DFT results

compound, symmetry, method, remark, result
tetragonal Mn5PtAs2, I4/mmm, r²SCAN+rVV10, -, density ρ 8.30 g cm⁻³; energy above the convex hull of competing phases 21 meV atom⁻¹; energy of cohesion 4.15 eV atom⁻¹; total DOS at the Fermi energy 0.43 per eV per atom
orthorhombic Ca4Nd4Cu3Al2O16, Cmcm, "r²SCAN linear response, Monte Carlo", -, linear-response Néel temperature TN 296 K
tetragonal CdAlGeAs3, I-4, r²SCAN+rVV10, -, formation energy from the elements -0.3 eV atom⁻¹
trigonal Pd2VSe6, P-3m1, r2SCAN, the magnetic order is undecided, largest atomic magnetic moment 1.42 Bohr magnetons; magnetic polarization J 0.06 T; magnitude of the spin polarisation of the Fermi-level density of states 34 %; ferromagnetic stabilization energy relative to the lowest competing magnetic order 0.0 meV per magnetic atom
monoclinic Ba4IrO6(O2), P21/m, r2SCAN, -, atomic volume 16 A^3/atom
triclinic Fe3TaSe5, P-1, r²SCAN+rVV10, -, atomic volume 21 A^3/atom
rhombohedral Cu2OsTaO6, R-3, r²SCANh, -, theoretical smallest valence-to-conduction band separation at the same k-point 0.54 eV; density ρ 9.28 g cm⁻³
hexagonal CsAu, P63/mmc, r2SCAN, -, formation energy from the elements -0.4 eV atom⁻¹